| Crystal | Space group | System | expt. | Functional | Remark | Result |
|---|---|---|---|---|---|---|
| thoreaulite (Ta₂SnO₆) | - | Co interstitial | - | r2SCAN, against HSE06's band edges | - | acceptor energy level EA measured from the top of the valence band 3.00 eV; distance of the deepest charge transition level from the closer band edge 1.24 eV |
| K₃AsSe₃ | P2₁3, cubic | - | - | r2SCAN+rVV10 | - | enthalpy of formation -1.07 eV per atom |
| Ni₈LaSrB₂ | P6/mmm, hexagonal | - | - | r²SCAN | - | enthalpy of formation -0.30 eV per atom |
| Pd₂As | Cmc2₁, orthorhombic | - | Pd2As (palladoarsenide, P2/m): density = 10.4 g/cm³ | r²SCAN | - | theoretical density 10.18 g/cm^3; E_hull (compound itself excluded from the hull) 1 meV atom⁻¹; cohesive energy of the solid 4.06 eV per atom; density of states at the Fermi energy 0.28 per eV per atom |
| AlCu₄Y | Cmmm, orthorhombic | - | - | derived from r2SCAN, and from the RPA on the lowest face (on RPBE's orbitals, with r2SCAN's relaxation) | - | shear modulus times atomic spacing, normalized by the random-phase approximation (RPA) surface energy 8.3 |
| NiMoP | P6̄2m, hexagonal | - | - | r²SCAN | - | incompressibility 257 GPa |
| ScGe(110) | Pnma, orthorhombic | - | - | r²SCAN | - | E_vac − EF 3.84 eV |
| Y₂Ba₂O₅ | C2/m, monoclinic | Hf substitutional on Y | - | a hydrogen-like model (on r2SCAN's band mass) | a hydrogen-like estimate | HSE06 donor ionization energy 0.04 eV; deepest defect level from the nearest band edge (HSE06) 0.04 eV |